Simulation summary

Formula & Case & Theory & Remark & Result \\
\hline
amorphous indium-gallium oxide (3:1 In:Ga) & Ga atom (bonded to 4 O; 3.53 Å from the defect) at interstitial H (charge -1; as H on metal; nearest metals In at 1.8 Å, In at 2.0 Å, Ga at 3.3 Å, Ga at 3.4 Å and Ga at 3.5 Å) & LAK on r2SCAN geometries & such values missed their lab check; a learned potential made the glass; usually not the lowest form at this charge; includes a lasting rearrangement of the glass & ⁷¹Ga NMR quadrupolar coupling parameter C_Q 18.7 MHz \\
amorphous In-Ga-Zn-O (In:Ga:Zn = 1:3:6) & Ga atom (bonded to 4 O; 3.65 Å from the defect) at an O vacancy (charge 0; the missing O was bonded to 1 Ga and 3 Zn; nearest metals Zn at 1.5 Å, Ga at 1.5 Å, Zn at 2.0 Å, Zn at 2.3 Å and Zn at 3.4 Å) & LAK on r2SCAN geometries & such values missed their lab check; a learned potential made the glass & ⁷¹Ga NMR quadrupolar coupling parameter C_Q -15.1 MHz \\
amorphous In-Ga-Zn-O (In:Ga:Zn = 1:3:2) & Ga atom (bonded to 4 O; 3.71 Å from the defect) at interstitial H (charge +1; as a hydroxyl; nearest metals Ga at 2.4 Å, Zn at 2.5 Å, Ga at 2.9 Å, In at 3.0 Å and In at 3.0 Å) & r²SCAN & such values missed their lab check; a learned potential made the glass & ⁷¹Ga NMR quadrupolar coupling parameter C_Q -14.3 MHz; asymmetry parameter η of the electric field gradient tensor 0.60 \\
amorphous In-Ga-Zn-O (In:Ga:Zn = 2:2:1) & Ga atom (bonded to 5 O; 3.38 Å from the defect) at interstitial H (charge -1; as a hydroxyl; nearest metals Ga at 2.4 Å, In at 2.6 Å, In at 2.7 Å, In at 3.2 Å and In at 3.2 Å) & r²SCAN & such values missed their lab check; a learned potential made the glass; metals trap two of the electrons, and in HSE06 such forms are almost never as stable as charge +1; includes a lasting rearrangement of the glass & ⁷¹Ga NMR quadrupolar coupling parameter C_Q -11.6 MHz; asymmetry parameter η of the electric field gradient tensor 0.82 \\
amorphous InGaZnO4 & Ga atom (bonded to 5 O; 3.44 Å from the defect) at interstitial H (charge -1; as a hydroxyl; nearest metals Zn at 2.6 Å, Zn at 2.7 Å, In at 2.7 Å, In at 2.9 Å and Zn at 3.4 Å) & HSE06 on r2SCAN geometries & such values missed their lab check; a learned potential made the glass; it may ionize in a larger cell; metals trap two of the electrons, and in HSE06 such forms are almost never as stable as charge +1 & ⁷¹Ga NMR quadrupolar coupling parameter C_Q 19.1 MHz \\
amorphous Ga-Zn oxide (Ga:Zn = 1:1) & Ga atom (bonded to 4 O; 3.94 Å from the defect) at an O vacancy holding two H (charge 0; as two H on metals; the missing O was bonded to 2 Ga and 1 Zn; nearest metals Ga at 1.8 Å, Zn at 1.9 Å, Ga at 2.2 Å, Zn at 3.2 Å and Ga at 3.2 Å) & LAK on r2SCAN geometries & such values missed their lab check; a learned potential made the glass & ⁷¹Ga NMR quadrupolar coupling parameter C_Q 20.9 MHz \\
amorphous gallium-zinc oxide (2:1 Ga:Zn) & Ga atom (neighbours O at 1.83, 1.84 and 1.91 Å; H at 1.55 Å; nearest metal Zn at 3.05 Å; 1.55 Å from the defect) at an O vacancy holding two H (charge 0; as two H on metals; the missing O was bonded to 3 Ga; nearest metals Ga at 1.9 Å, Ga at 2.0 Å, Ga at 2.4 Å, Ga at 3.3 Å and Ga at 3.4 Å) & HSE06 on r2SCAN geometries & such values missed their lab check; a learned potential made the glass & ⁷¹Ga NMR quadrupolar coupling parameter C_Q -18.9 MHz; asymmetry parameter η of the electric field gradient tensor 0.75 \\
amorphous In-Ga-Zn-O (In:Ga:Zn = 1:4:1) & Ga atom (bonded to 4 O; 2.81 Å from the defect) at an O vacancy holding two H (charge +2; as one H on metal and a hydroxyl; the missing O was bonded to 3 Ga; nearest metals Ga at 1.8 Å, Ga at 2.4 Å, Ga at 2.8 Å, Ga at 2.9 Å and Ga at 3.1 Å) & HSE06 on r2SCAN geometries & such values missed their lab check; a learned potential made the glass & ⁷¹Ga NMR quadrupolar coupling parameter C_Q 19.4 MHz \\
amorphous In-Ga-Zn-O (In:Ga:Zn = 1:2:1) & Ga atom (bonded to 4 O; 3.52 Å from the defect) at an O vacancy (charge 0; the missing O was bonded to 3 Ga; nearest metals Ga at 1.6 Å, Ga at 1.8 Å, Ga at 2.4 Å, Zn at 2.7 Å and Ga at 3.5 Å) & LAK on r2SCAN geometries & such values missed their lab check; a learned potential made the glass & ⁷¹Ga NMR quadrupolar coupling parameter C_Q -16.7 MHz \\
amorphous indium-gallium oxide (1:5 In:Ga) & Ga atom (bonded to 4 O at 1.81 to 1.89 Å), defect-free, melt-quenched sample 1 & r2SCAN with semicore states & such values missed their lab check; a learned potential made the glass & ⁷¹Ga NMR quadrupolar coupling parameter C_Q 25.8 MHz \\
amorphous In-Ga-Zn-O (In:Ga:Zn = 4:1:1) & Ga atom (bonded to 4 O; 3.09 Å from the defect) at interstitial H (charge -1; as H on metal; nearest metals Zn at 1.7 Å, Ga at 1.7 Å, Zn at 2.3 Å, Zn at 2.7 Å and Ga at 3.1 Å) & LAK on r2SCAN geometries & such values missed their lab check; a learned potential made the glass; usually not the lowest form at this charge & ⁷¹Ga NMR quadrupolar coupling parameter C_Q 14.3 MHz \\
Ga₂O₃ with an amorphous structure & Ga atom (bonded to 5 O; 3.34 Å from the defect) at an O vacancy holding one H (charge +1; as H on metal; the missing O was bonded to 3 Ga; nearest metals Ga at 1.7 Å, Ga at 1.9 Å, Ga at 2.1 Å, Ga at 3.3 Å and Ga at 3.4 Å) & HSE06 on r2SCAN geometries & such values missed their lab check; a learned potential made the glass & ⁷¹Ga NMR quadrupolar coupling parameter C_Q 13.6 MHz \\
amorphous In-Ga-Zn-O (In:Ga:Zn = 1:1:2) & Ga atom (bonded to 4 O; 3.84 Å from the defect) at an O vacancy holding one H (charge -1; as H on metal; the missing O was bonded to 1 Ga and 2 Zn; nearest metals Zn at 1.6 Å, Zn at 1.9 Å, Ga at 2.0 Å, Zn at 2.9 Å and Ga at 3.3 Å) & r²SCAN & such values missed their lab check; a learned potential made the glass; it may ionize in a larger cell; metals trap two of the electrons, and in HSE06 such forms are almost never as stable as charge +1; the sign means little, as η is near 1 & ⁷¹Ga NMR quadrupolar coupling parameter C_Q 22.0 MHz; asymmetry parameter η of the electric field gradient tensor 0.94 \\
amorphous indium-gallium oxide (1:1 In:Ga) & Ga atom (bonded to 5 O; 2.38 Å from the defect) at interstitial H (charge -1; as a hydroxyl; nearest metals Ga at 2.4 Å, Ga at 2.5 Å, Ga at 2.5 Å, Ga at 2.8 Å and In at 2.9 Å) & HSE06 on r2SCAN geometries & such values missed their lab check; a learned potential made the glass; it may ionize in a larger cell; metals trap two of the electrons, and in HSE06 such forms are almost never as stable as charge +1; includes a lasting rearrangement of the glass & ⁷¹Ga NMR quadrupolar coupling parameter C_Q 16.4 MHz \\
amorphous In-Ga-Zn-O (In:Ga:Zn = 4:2:3) & Ga atom (bonded to 5 O; to 4 O without the defect; 3.06 Å from the defect) at an O vacancy holding two H (charge +2; as one H on metal and a hydroxyl; the missing O was bonded to 3 In and 1 Zn; nearest metals In at 2.0 Å, Zn at 2.1 Å, In at 2.3 Å, In at 2.7 Å and Ga at 3.1 Å) & HSE06 on r2SCAN geometries & such values missed their lab check; a learned potential made the glass & ⁷¹Ga NMR quadrupolar coupling parameter C_Q 18.7 MHz \\
amorphous gallium-zinc oxide (5:1 Ga:Zn) & Ga atom (bonded to 3 O and 1 H; to 4 O without the defect; 1.84 Å from the defect) at an O vacancy holding two H (charge +2; as one H on metal and a hydroxyl; the missing O was bonded to 3 Ga; nearest metals Ga at 1.8 Å, Ga at 1.9 Å, Ga at 2.2 Å, Ga at 3.4 Å and Ga at 3.7 Å) & HSE06 on r2SCAN geometries & such values missed their lab check; a learned potential made the glass & ⁷¹Ga NMR quadrupolar coupling parameter C_Q 49.2 MHz \\